Task: estimate the BLYP result for Al2PAs [P3m1] (+0.75% biaxial strain in the (0001) plane).
Answer: computed lowest direct band-gap energy E_dir 2.322 eV